DFT results

According to r2SCAN, Cr2Pd9Te in P4/mmm has a Cr 3d partial density of states at the Fermi level per eV per Cr atom of 1.52, a Pd 4d partial density of states at the Fermi level per eV per Pd atom of 1.03, a Te 5s partial density of states at the Fermi level per eV per Te atom of 0.057 and a Te 5p partial density of states at the Fermi level per eV per Te atom of 0.82.

At the r2SCAN level, Ba2TmCu3O6 in P4/mmm shows a bulk modulus K of 107 GPa.

According to r2SCAN, K2RuONCl5 in Pnma has a conduction-band effective mass along a of 5.5 m₀, an effective electron mass in the c direction of 5.6 m₀ and an electron effective mass along [010] of 13 m₀.

According to r2SCAN+rVV10, La8Te4SeS3 in R-3m has an elastic tensor component C11 of 113 GPa, an elastic tensor component C12 of 40.3 GPa, an elastic tensor component C13 of 54.4 GPa, an elastic tensor component C33 of 102 GPa, an elastic tensor component C44 of 56.0 GPa and an elastic tensor component C14 of -26.7 GPa.

At the r2SCAN+U level, MgV4O8 in Pm shows a density of states effective mass for electrons of 11 m₀, a conduction band effective density of states Nc at room temperature of 8.6e+20 cm^-3, an energy separation to the next conduction band of the same spin of 0.00 eV, an energy of the opposite-spin conduction band minimum above the CBM of 0.94 eV, a mh* of 2.5 m₀ and a hole DOS effective mass of 2.6 m₀.

At the r2SCAN level, CaIrPd in Imma shows a shear modulus G of 61.4 GPa, an elastic modulus of 161 GPa, a ν of 0.31, a ρ_calc of 10.3 g/cc, a bulk modulus of 138 GPa and an elastic anisotropy index Aᵁ of 0.34.

At the r2SCAN+U+rVV10 level, Cs3Mo2Br9 in P63/mmc shows a mh (∥ ab) of 3.9 m₀.

According to r2SCAN+rVV10, BaCdOTe in P63mc has a distance to the convex hull of 0.0 meV per atom, an E_coh of 3.98 eV per atom, a ρ_calc of 5.87 g/cc and a formation enthalpy with spin-orbit coupling of -1.752 eV per atom.